First-principles data

Calculations on gaseous FeCp2 (name: bis(cyclopentadienyl)iron) with ωB97M-V//ωB97X-D3(BJ) yield a proportion of Fe 3d character in the vertically ionised molecular orbital of 87 %, a proportion of C 2p character in the vertically ionised molecular orbital of 12 % and a hole-orbital RMS radius (vertical ionisation) of 1.1 angstrom.
Calculations on gaseous FeCpH(CO)2 (name: dicarbonyl(cyclopentadienyl)hydridoiron) with ωB97M-V//ωB97X-D3(BJ) yield a proportion of Fe 3d character in the vertically ionised molecular orbital of 76 %, a proportion of C 2p character in the vertically ionised molecular orbital of 14 %, a proportion of O 2p character in the vertically ionised molecular orbital of 8 % and a hole-orbital RMS radius (vertical ionisation) of 1.3 angstrom.
With ωB97M-V//ωB97X-D3(BJ), we obtain for gaseous FeH(CO) (name: carbonylhydridoiron) a proportion of Fe 3d character in the vertically ionised molecular orbital of 81 %, a proportion of C 2p character in the vertically ionised molecular orbital of 9 %, a proportion of O 2p character in the vertically ionised molecular orbital of 8 % and a hole-orbital RMS radius (vertical ionisation) of 1.2 angstrom.